| compound | space group | system | functional | remark | result |
|---|---|---|---|---|---|
| La2GaTe | Cmcm | - | r2SCAN meta-GGA | - | a-axis lattice constant 4.660 angstrom; unit-cell edge length b 24.49 angstrom; length of lattice vector c 4.428 angstrom |
| TiTa5W6 | C2/m | - | r2SCAN meta-GGA | - | a-axis lattice constant 7.880 angstrom; unit-cell edge length b 13.65 angstrom; length of lattice vector c 4.553 angstrom |
| Au4Zn3In | Pmma | Pb substituting for In, 1 in 4 | DFT (PBEsol) | doubtful: the k-mesh, or the interpolation on it, may be too coarse | a-axis lattice constant 8.746 angstrom; unit-cell edge length b 6.794 angstrom; length of lattice vector c 4.505 angstrom |
| Au3Pt12V | P4/mmm | - | r2SCAN meta-GGA | - | a-axis lattice constant 3.956 angstrom; length of lattice vector c 15.84 angstrom |